{"formula": "amorphous InGaZnO4 of low density (4.75 g/cm³)", "case": "O atom (bonded to 1 In and 3 Zn; 3.25 Å from the defect) at interstitial H (charge +1; as a hydroxyl; nearest metals In at 2.6 Å, In at 2.6 Å, Zn at 2.8 Å, In at 2.8 Å and Zn at 3.0 Å)", "xc": "HSE06 on r2SCAN geometries", "remark": "such values missed their lab check; a learned potential made the glass", "quadrupole coupling C_Q of ¹⁷O [MHz]": 1.86}
{"formula": "amorphous SiO2 with 4.1 OH per nm²", "case": "reaction O-H* + SiPh(OMe)3 → O-SiPh(OMe)2* + MeOH (SiPh(OMe)3 = trimethoxy(phenyl)silane), 1.45 nm² cell", "xc": "r2SCAN+rVV10", "remark": "one patch of a glass that a learned potential made; the slab has a lower form", "length of the new Si-O bond in the product [Å]": 1.62}
{"formula": "Mo(NMe2)4 adsorbed on TiN(111), with a full layer of O in the places of the next N, and H on one O in three", "case": "coverage 1.08 per nm², intact", "xc": "r2SCAN+rVV10", "remark": "not checked against measurements; an idealized termination; at best metastable, as a reacted form is lower in r2SCAN+rVV10", "adsorption energy (negative if bound) [eV]": -1.16}
{"formula": "gaseous Ru(NH2)2", "case": "name: diamidoruthenium", "xc": "binary-encounter-Bethe (BEB) theory on Hartree-Fock orbitals with an ωB97M-V threshold", "remark": "not checked against measurements; Hartree-Fock's electronic state may differ from DFT's; a ground state's spin is unsure", "peak total electron-impact ionization cross section [Å²]": 11.1, "electron energy at the peak of the ionization cross section [eV]": 76}
{"formula": "clean strained Si(001)-(2×1), ε∥ = −3.0%", "case": "reaction Si2H6(g) → SiH3* + SiH3* (dissociative adsorption; the two halves go to facing atoms of two dimer rows) at whichever two nearby dimer atoms give the lowest path (bare Si and bare Si), 2.22 nm² cell", "xc": "RPBE//r2SCAN+rVV10", "remark": "not checked against measurements", "adsorption energy before reaction (negative if bound) [eV]": 0.11, "reaction energy (from the separated reactants to the product, at the best site found) [eV]": -1.67}
{"formula": "gallium phosphide (GaP)", "sg": "#216", "case": "interstitial Cu atom at an intrinsic stacking fault (ISF) on (111), charge +1", "xc": "HSE06 on r2SCAN geometries (VASP)", "remark": "not checked against measurements; uncertain by about 0.005 eV from the potential step across the fault", "segregation energy (on the lowest site in the fault, negative if bound, from the side of the polar fault on which the guest's energy is lower) [eV]": 0.112, "segregation energy (on the lowest site near the fault, negative if bound, from the side of the polar fault on which the guest's energy is lower) [eV]": -0.013}
{"formula": "phosphorus–cadmium neutral-atom pair in isolation", "case": "lowest electronic state found, relative to the separate atoms", "xc": "scalar-relativistic Hartree-Fock", "remark": "not checked against measurements", "interaction energy (1.2 Å apart) [eV]": 48.43, "interaction energy (1.3 Å apart) [eV]": 33.04, "interaction energy (1.4 Å apart) [eV]": 22.89, "interaction energy (1.5 Å apart) [eV]": 16.00, "interaction energy (1.6 Å apart) [eV]": 11.22, "interaction energy (1.8 Å apart) [eV]": 5.578}
{"formula": "rock salt MgO", "case": "C replacing Mg, charge -2, 2 unpaired electrons, C relaxed off the site, like an interstitial beside a vacancy", "xc": "r2SCAN", "on-site force constant of C (softest direction) [eV/Å²]": 7.6, "on-site force constant of C (intermediate direction) [eV/Å²]": 9.9, "on-site force constant of C (stiffest direction) [eV/Å²]": 38.5}
{"formula": "an O vacancy holding one H in amorphous In-Ga-Sn-Zn oxide (In:Ga:Sn:Zn = 2:1:1:2)", "case": "charge -1, with H bonded to Zn at 1.88 Å, Sn at 1.88 Å, and 2.76 Å from the nearest O", "xc": "r2SCAN", "remark": "a learned potential made the glass; this method's wavenumbers just missed their lab check", "highest harmonic wavenumber of H [cm-1]": 1354, "Bader charge of H [e]": -0.49}
{"formula": "monoclinic HfO2", "sg": "P21/c", "case": "interstitial W, charge -3, spin 1/2, about C1 symmetry, nucleus: O with 3 Hf at 2.05 to 2.09 Å, 3.0 Å from the atom with the most spin", "xc": "r2SCAN on HSE06 geometries", "remark": "this charge is never the stable one", "quadrupole coupling eQVzz/h of ¹⁷O [MHz]": 0.76, "net spin on the atom (in its Voronoi cell) [electrons]": 0.084}
{"formula": "indium zinc oxide (amorphous, 1 In per 3 Zn)", "case": "In atom (bonded to 5 O; 3.82 Å from the defect) at an O vacancy (charge +2; the missing O was bonded to 2 In and 2 Zn; nearest metals In at 2.1 Å, Zn at 2.6 Å, Zn at 2.6 Å, In at 2.7 Å and Zn at 3.2 Å)", "xc": "HSE06 on r2SCAN geometries", "remark": "such values missed their lab check, which had only other elements; a learned potential made the glass; includes a lasting rearrangement of the glass", "quadrupole coupling C_Q of ¹¹⁵In [MHz]": 276}
{"formula": "2H-AlN", "case": "native Al interstitial, charge +2, spin 1/2, about C3v symmetry, nucleus: N with 4 Al at 1.88 to 1.90 Å, 2.71 Å from the atom with the most spin, mean of 3 alike", "xc": "r2SCAN on HSE06 geometries", "remark": "this charge is never the stable one; in a test radical the isotropic part was over 25% off the all-electron value", "isotropic ¹⁴N hyperfine coupling a [MHz]": 34.9, "axial ¹⁴N hyperfine coupling b (A∥ = a + 2b) [MHz]": 3.83}
{"formula": "cubic ZnTe", "case": "Mo interstitial", "xc": "r2SCAN+rVV10 with HSE06 band edges", "remark": "a lower state may be missing; a further charge may be stable", "lowest stable charge [e]": 0.00}
{"formula": "CaRh2Ge2", "sg": "I4/mmm", "xc": "RPBE + Boltzmann transport", "remark": "the same calculation in r2SCAN missed its lab check", "phonon-limited resistivity at 673 K (along a) [μΩ cm]": 44.8, "phonon-limited resistivity at 673 K (along c) [μΩ cm]": 24.7, "phonon-limited resistivity at 673 K (averaged over directions) [μΩ cm]": 35.2}
{"formula": "an O vacancy in amorphous In-Ga-Zn oxide (In:Ga:Zn = 1:2:1)", "case": "mean over samples", "xc": "HISS + transition-state theory with r2SCAN prefactors", "remark": "a learned potential made the glass; not checked against measurements", "activation energy of the defect's diffusivity (charge +2, 100 to 400 °C) [eV]": 1.67}
{"formula": "on-surface decomposition Al(N(CH3)2)* → Al* + N(CH3)2* over Al/Co-terminated CoAl(110)", "xc": "RPBE//rev-vdW-DF2", "remark": "this method puts whole depositions too far uphill", "reaction energy (each species adsorbed separately) [eV]": 1.32}